Compound  Symmetry  System  Theory  Remark  Result
AlTa  P6$_3$/mmc  -  MS2  -  electronic density of states near the Fermi level (within about 0.2 eV) 0.474 states/eV per atom; average v$_F$ 5.912 10⁵ m/s
In2Ga2S3Se  P3m1  at 3 GPa  r2SCAN+D3(BJ)  -  volume 22.9 A^3/atom
LiNaRbSb  R3m  -  r2SCAN  -  electron band mass 0.17 m0
dicobalt silicide (Co$_2$Si)  Fm$\bar{3}$m  -  PBEsol  -  electronic density of states near the Fermi level (within about 0.2 eV) 1.440 states/eV per atom; average v$_F$ 2.986 10⁵ m/s; spin polarisation of the electronic states near the Fermi level -36.49 %; maximum local spin moment 0.262 μB
KLiHgS2  I-4m2  -  LDA  -  orientationally averaged effective hole mass (harmonic average) 0.323 m0
Cu$_3$Rh$_2$  I4/mmm  pressurized to 16 GPa  HSE06  without LO-TO splitting  ω$_{max}$(Γ) 278 cm-1
Nb$_3$BeTa$_2$  R$\bar{3}$m  -  r2SCAN  -  wavenumber of the lowest-lying optical phonon at the Brillouin zone centre (negative if imaginary) -44.50 cm-1
GaLaSe$_2$  P2$_1$  -  AM05  -  electron band mass 0.33 m0
Ga2SSe2  I41md  -  r2SCAN  -  orientationally averaged effective hole mass (harmonic average) 0.450 m0
B19 PtTi  Pmma  +2.25% [100]/[010] shear strain  BEEF-vdW  -  calculated energy gap 0.00 eV
GaHg$_2$CuTe$_2$SeS  P1  -  r2SCAN+SOC  -  volume 27.1 A^3/atom
Y2Pt3PdGa2  P3m1  -  AM05  -  volume 18.2 A^3/atom